Compound	Space group	System	Method	Remark	Result	observed
Te2Se	P63mc	I substituting for Se (I_Se), in the growth that favours it most	r2SCAN+rVV10 with HSE06 band edges	-	defect formation energy of the +1 charge state for EF at the valence band edge 0.57 eV; defect formation energy of the 0 charge state for EF at the valence band edge 1.37 eV; defect formation energy of the -1 charge state for EF at the valence band edge 2.67 eV	-
SrLaMgTaO6	Pc	Ti substituting for Ta (Ti_Ta)	r2SCAN with HSE06 band edges	-	unpaired electron count at charge +1 0.00; unpaired electron count at charge 0 1; unpaired electron count at charge -1 0.00; unpaired electron count at charge -2 1	-
AgCu2TaSe4	P-42m	Se-site vacancy (V_Se)	r2SCAN+rVV10 with HSE06 band edges	-	no-phonon line energy for hole trapping by the defect in charge state -1 1.88 eV; lattice relaxation energy for hole capture by the -1 charge state 0.30 eV; average phonon energy for hole capture in charge state -1 15 meV; classical nonradiative hole-trapping barrier (defect charge -1 before capture) 2.08 eV; emission peak energy for radiative hole capture in charge state -1 1.58 eV; 300 K emission peak width (FWHM) for capture of a VBM hole by the -1 charge state 0.30 eV	-
Y11Ni4In9(010) surface	Cmmm	terminated by 2 In over 2 In	DFT-r2SCAN	-	work function φ 4.19 eV	-
zirconium molybdate (ZrMo2O8)	P-3m1	neutral Zr-site vacancy (V_Zr), Zr-rich	r2SCAN+rVV10	-	E_f 14.23 eV	-
V3Cr3Ga2(01-12) surface	R32	terminated by half a plane of Ga over VCr	DFT-r2SCAN	-	surface energy 2.35 J m-2	-
ordered Cd0.25Zn0.75Te	P-43m	Te on the Cd site (Te_Cd)	DD-RSH-CAM	further charges may be stable	(2+/+) thermodynamic transition level above the valence band edge 0.40 eV; (2+/+) thermodynamic transition level below the conduction band edge 2.09 eV; (+/0) thermodynamic transition level above the valence band edge 0.66 eV; (+/0) thermodynamic transition level below the conduction band edge 1.83 eV; (0/2−) thermodynamic transition level above the valence band edge 1.70 eV; (0/2−) thermodynamic transition level below the conduction band edge 0.79 eV	-
SrPt2Sb2(101) surface	P4/nmm	terminated by half a plane of Sr over half a plane of Sr and PtSb	DFT-r2SCAN	-	surface energy 0.69 J m-2	-
ordered AgAlTe1.5Se0.5	C2	Si substituting for Al (Si_Al), in the growth that favours it most	r2SCAN+rVV10 with HSE06 band edges	further charges may be stable	defect formation energy with EF halfway between the VBM and CBM 0.81 eV	-
β-manganese dioxide	-	-	r2SCAN+U	-	E_form -1.84 eV per atom	formation enthalpy -520.9 kJ/mol (pyrolusite, 298 K)
indium telluride chloride (InTeCl)	P21/c	(100) slab, terminated by TeCl over In, from the bulk band edges	DFT-HSE06	-	ionization potential (IP) 6.71 eV	-
Ca4GaN	Cmcm	-	r2SCAN+rVV10	-	net magnetisation M of the isolated layer 0.16 μB per formula unit; monolayer thickness t (top to bottom atomic plane) 6.51 Å; bulk layer spacing d 9.05 Å; shortest interatomic distance between layers 3.55 Å	-
ordered ZnSn0.5Si0.5P2(001) surface	I-4	terminated by half a plane of ZnSn over 2 P, from the bulk band edges	DFT-HSE06	-	ionization potential (IP) 4.96 eV	-
Bi2Te2O5(TeO3)2	P21/c	Bi on Te's site, site 4e at 0.18 0.64 0.07	r2SCAN with HSE06 band edges	-	unpaired electron count at charge 0 1; unpaired electron count at charge -1 0.00	-
Mg2Ga2SeS4	P-3m1	Al substituting for Mg (Al_Mg), in the growth that favours it most	r2SCAN+rVV10 with HSE06 band edges	-	defect formation energy of the +1 charge state for EF at the valence band edge -0.77 eV; defect formation energy of the 0 charge state for EF at the valence band edge 0.54 eV; defect formation energy of the -1 charge state for EF at the valence band edge 2.46 eV	-
La4Sb3	I-43d	(100) surface, ending in half a plane of La over 2 Sb	r2SCAN+rVV10	-	work function φ 3.11 eV	-